DFT results

* rhombohedral As2Ba3O8(01-12) surface (space group R-3m), outermost layer O, subsurface Ba: r2SCAN theoretical surface gap 4.33 eV
* rhombohedral LuTe2Tl (space group R-3m), substitutional Zr impurity at the Lu site (Zr_Lu), under the most favorable growth conditions for the defect: r2SCAN+rVV10 with HSE06 band edges defect formation energy of the +1 charge state for EF at the valence band edge 0.25 eV, defect formation energy of the 0 charge state for EF at the valence band edge 0.47 eV, defect formation energy of the -1 charge state for EF at the valence band edge 1.08 eV
* diamond cubic Si (space group Fd-3m), Ge on Si's site next to interstitial Co: HSE06 (remark: shallow levels aren't counted) charge state with the lowest formation energy at every EF in the gap 1 e
* monoclinic Ho3S6Tb (space group P21/m), Tb monovacancy (V_Tb), under the most favorable growth conditions for the defect: r2SCAN with HSE06 band edges (remark: further charges may be stable) ΔHf (EF = E_VBM + Eg/2) 2.10 eV